First-principles data

reaction NH3* → NH2* + H* on Ru(0001) precovered with 0.6 cymene per nm², 1.59 nm² cell, cymene: p-cymene | rev-vdW-DF2 (remark: this method missed its lab check on clean surfaces' barriers; any barrier to entering the layer is left out) | transition-state energy relative to the gas-phase reactant: 0.24 eV
Al1 Mo3 (space group #223), randomly placed Mo vacancies, c = 3.1/100 per lattice site, or 4% relative to Mo sites only | PBEsol | typical spacing from one aluminum atom to the closest other aluminum atom: 4.20 Å | typical dNN(Al→Mo): 2.70 Å | typical spacing from one molybdenum atom to the closest other molybdenum atom: 2.45 Å